At the DFT (r2SCAN) level, LiPt2Cu [P-3m1] shows an E_form of -0.39 eV/atom.
Measurements on CaH4P2O8 (P-1) find a formation enthalpy of -744 kcal/mol. According to PBE0, monobasic calcium phosphate (CaH4P2O8) [P-1] has an E_form of -2.03 eV/atom.
According to r2SCAN+rVV10, NaTa2Nb2O6 [P4/mmm] has an E_form of -2.52 eV/atom.
At the DFT (r2SCAN) level, AcAu [Cmcm] shows an E_form of -0.90 eV/atom.
According to r2SCAN+rVV10, Ra2H [P3m1] has an E_form of -0.24 eV/atom.
At the DFT (r2SCAN) level, Os2Ir7C [P-6m2] shows an E_form of 0.16 eV/atom.
In experiments on TlF (Pbcm), the formation enthalpy is -324.6 kJ/mol (298 K). At the r2SCAN+rVV10 level, thallium monofluoride (TlF) [P42/m] shows an E_form of -1.86 eV/atom.
According to DFT (r2SCAN), TiPN3 [C2/c] has an E_form of -1.02 eV/atom.
At the DFT-PBEsol level, Lu2ZrSb2 [P4/nmm] shows an E_form of -0.88 eV/atom.
At the DFT (r2SCAN) level, NaTbSiO4 [Pnma] shows an E_form of -3.22 eV/atom.
According to DFT (r2SCAN), Ta3Nb3BeSn2 [P-62m] has an E_form of -0.17 eV/atom.
According to DFT (r2SCAN), PtAuInSn [P3m1] has an E_form of -0.42 eV/atom.